DFT results

| compound | space group | system | functional | computed band gap [eV] |
|---|---|---|---|---|
| C2 Hf1 Si1 | R3m | - | DFT (PBEsol) | 1.18 |
| ordered PbS0.25Se0.75 | I4/mmm | - | PW91 | 0.23 |
| Re1 S8 Sn1 W2 | P3m1 | - | DFT (LDA) | 0.00 |
| ordered CuIn0.5Al1.5 | Fmm2 | +1.5% shear strain between [001] and [010] | DFT (PBEsol) | 0.00 |
| Cd4SeTe3 | R3m | - | DFT (PBE) | 0.30 |
| ordered Ge0.2Si0.8C | P3m1 | +1% biaxial strain in the (0001) plane, other dimensions held | HSE06@PBE | 2.33 |
| Ge1 O4 Zr1 | Pmn21 | - | DFT (LDA) | 1.95 |
| alpha-MgSO4 | - | - | HSE06@PBE | 7.90 |